Within GGA-PBEsol, CdMg4S2Se3 (R3m) is found to have an elastic constant C13 of 35.76 GPa, an elastic constant C33 of 84.00 GPa, an elastic constant C44 of 13.70 GPa, a Poisson's ratio (Hill average) of 0.360, a longitudinal speed of sound in a polycrystal of 4.657 km/s and a transverse speed of sound in a polycrystal of 2.180 km/s.

AlHfZn (I4mm) was studied in GGA-PBEsol, where its elastic constant C13 equals 87.37 GPa, its elastic constant C33 equals 141.6 GPa, its elastic constant C44 equals 85.97 GPa, its Drude plasma energy (mean over directions) equals 4.963 eV, its Drude plasma energy (in the basal plane) equals 5.568 eV and its Drude plasma energy (along c) equals 3.448 eV.

Within PBEsol+D3(BJ), K2InH5 (P4/mmm) is found to have an elastic constant C13 of 11.18 GPa, an elastic constant C33 of 72.49 GPa, an elastic constant C44 of 13.98 GPa, a Poisson's ratio (Hill average) of 0.238, a longitudinal speed of sound in a polycrystal of 3.822 km/s and a transverse speed of sound in a polycrystal of 2.242 km/s.

RbYSeTe (R3m) was studied in GGA-PBEsol, where its elastic constant C13 equals 21.01 GPa, its elastic constant C33 equals 59.75 GPa, its elastic constant C44 equals 22.51 GPa, its Poisson's ratio (Hill average) equals 0.247, its longitudinal speed of sound in a polycrystal equals 3.580 km/s and its transverse speed of sound in a polycrystal equals 2.075 km/s.

Sr2PdH4 (I4/mmm) was studied in HSE, where its elastic constant C13 equals 20.70 GPa, its elastic constant C33 equals 74.56 GPa, its elastic constant C44 equals 13.17 GPa, its Poisson's ratio (Hill average) equals 0.274, its longitudinal speed of sound in a polycrystal equals 3.830 km/s and its transverse speed of sound in a polycrystal equals 2.137 km/s.

TiPd2Zn3 (P4mm) was studied in GGA-PBEsol, where its elastic constant C13 equals 122.2 GPa, its elastic constant C33 equals 193.5 GPa, its elastic constant C44 equals 70.59 GPa, its largest spin moment on one atom equals 0.376 μB and its Poisson's ratio (Hill average) equals 0.393.

MgCdZn2Se4 (I-42m) was studied in GGA-PBEsol, where its elastic constant C13 equals 48.37 GPa, its elastic constant C33 equals 77.04 GPa, its elastic constant C44 equals 27.51 GPa, its Poisson's ratio (Hill average) equals 0.339, its longitudinal speed of sound in a polycrystal equals 4.125 km/s and its transverse speed of sound in a polycrystal equals 2.035 km/s.

CuAl3P2Se2 (P-4m2) was studied in GGA-PBEsol, where its elastic constant C13 equals 63.34 GPa, its elastic constant C33 equals 110.1 GPa, its elastic constant C44 equals 45.36 GPa, its Poisson's ratio (Hill average) equals 0.305, its longitudinal speed of sound in a polycrystal equals 5.916 km/s and its transverse speed of sound in a polycrystal equals 3.131 km/s.

Within GGA-PBEsol, Sc2InAlN4 (R3m) is found to have an elastic constant C13 of 99.26 GPa, an elastic constant C33 of 439.0 GPa, an elastic constant C44 of 121.1 GPa, a Poisson's ratio (Hill average) of 0.238, a longitudinal speed of sound in a polycrystal of 8.427 km/s and a transverse speed of sound in a polycrystal of 4.942 km/s.

NaSnP (R3m) was studied in GGA-PBEsol, where its elastic constant C13 equals 12.49 GPa, its elastic constant C33 equals 49.62 GPa, its elastic constant C44 equals 3.81 GPa and its Poisson's ratio (Hill average) equals 0.319.

RuPtAl2 (P4/mmm) was studied in optPBE-vdW, where its elastic constant C13 equals 138.2 GPa, its elastic constant C33 equals 298.4 GPa, its elastic constant C44 equals 103.4 GPa, its Poisson's ratio (Hill average) equals 0.277, its longitudinal speed of sound in a polycrystal equals 5.682 km/s and its transverse speed of sound in a polycrystal equals 3.157 km/s.

BaScGaTe4 (P-42m) was studied in GGA-PBEsol, where its elastic constant C13 equals 17.51 GPa, its elastic constant C33 equals 57.66 GPa, its elastic constant C44 equals 7.51 GPa, its Poisson's ratio (Hill average) equals 0.324, its longitudinal speed of sound in a polycrystal equals 2.667 km/s and its transverse speed of sound in a polycrystal equals 1.362 km/s.

Zr2WNi (P4/mmm) was studied in GGA-PBEsol, where its elastic constant C13 equals 115.6 GPa, its elastic constant C33 equals 212.5 GPa, its elastic constant C44 equals 51.40 GPa, its Poisson's ratio (Hill average) equals 0.357, its longitudinal speed of sound in a polycrystal equals 4.671 km/s and its transverse speed of sound in a polycrystal equals 2.202 km/s.

Within GGA-PBEsol, Fe6ZnSi (P4/mmm) is found to have an elastic constant C13 of 195.0 GPa, an elastic constant C33 of 253.4 GPa, an elastic constant C44 of 160.2 GPa, a largest spin moment on one atom of 2.490 μB, a Poisson's ratio (Hill average) of 0.331 and a longitudinal speed of sound in a polycrystal of 6.178 km/s.

Within GGA-PBEsol, Cd3MgS3Te (R3m) is found to have an elastic constant C13 of 38.28 GPa, an elastic constant C33 of 84.83 GPa, an elastic constant C44 of 13.91 GPa, a Poisson's ratio (Hill average) of 0.364, a longitudinal speed of sound in a polycrystal of 4.026 km/s and a transverse speed of sound in a polycrystal of 1.861 km/s.

BaMgAsBr (P4/nmm) was studied in HSE, where its elastic constant C13 equals 21.80 GPa, its elastic constant C33 equals 46.40 GPa, its elastic constant C44 equals 12.70 GPa, its Poisson's ratio (Hill average) equals 0.287, its longitudinal speed of sound in a polycrystal equals 3.522 km/s and its transverse speed of sound in a polycrystal equals 1.925 km/s.

Within GGA-PBEsol, Ru2NiGa (P4/mmm) is found to have an elastic constant C13 of 221.7 GPa, an elastic constant C33 of 321.8 GPa, an elastic constant C44 of 174.2 GPa, a Poisson's ratio (Hill average) of 0.310, a longitudinal speed of sound in a polycrystal of 6.099 km/s and a transverse speed of sound in a polycrystal of 3.201 km/s.

InSbO3 (R3m) was studied in DFT-LDA, where its elastic constant C13 equals 46.58 GPa, its elastic constant C33 equals 103.0 GPa, its elastic constant C44 equals 20.00 GPa, its Poisson's ratio (Hill average) equals 0.357, its longitudinal speed of sound in a polycrystal equals 4.513 km/s and its transverse speed of sound in a polycrystal equals 2.131 km/s.

Within GGA-PBEsol, Sr3Ga2O6 (I4/mmm) is found to have an elastic constant C13 of 64.47 GPa, an elastic constant C33 of 215.7 GPa, an elastic constant C44 of 58.60 GPa and a Poisson's ratio (Hill average) of 0.299.

TiTaWAl (P4mm) was studied in GGA-PBEsol, where its elastic constant C13 equals 125.8 GPa, its elastic constant C33 equals 246.5 GPa, its elastic constant C44 equals 90.55 GPa, its Drude plasma energy (mean over directions) equals 3.044 eV, its Drude plasma energy (in the basal plane) equals 3.122 eV and its Drude plasma energy (along c) equals 2.884 eV.

Within GGA-PBEsol, LaLuCu2O2S2 (P4mm) is found to have an elastic constant C13 of 67.95 GPa, an elastic constant C33 of 125.3 GPa, an elastic constant C44 of 14.41 GPa, a Poisson's ratio (Hill average) of 0.356, a longitudinal speed of sound in a polycrystal of 4.380 km/s and a transverse speed of sound in a polycrystal of 2.074 km/s.

Within GGA-PBEsol, Ag2ZnI4 (I-4) is found to have an elastic constant C13 of 13.54 GPa, an elastic constant C33 of 21.30 GPa, an elastic constant C44 of 9.83 GPa, a Poisson's ratio (Hill average) of 0.309, a longitudinal speed of sound in a polycrystal of 2.254 km/s and a transverse speed of sound in a polycrystal of 1.186 km/s.

Within HSE, La2SbTe (R-3m) is found to have an elastic constant C13 of 44.93 GPa, an elastic constant C33 of 78.16 GPa, an elastic constant C44 of 48.21 GPa, a Poisson's ratio (Hill average) of 0.274, a longitudinal speed of sound in a polycrystal of 3.914 km/s and a transverse speed of sound in a polycrystal of 2.186 km/s.

YHBrI (R3m) was studied in rVV10, where its elastic constant C13 equals 9.38 GPa, its elastic constant C33 equals 37.28 GPa, its elastic constant C44 equals 7.18 GPa and its Poisson's ratio (Hill average) equals 0.264.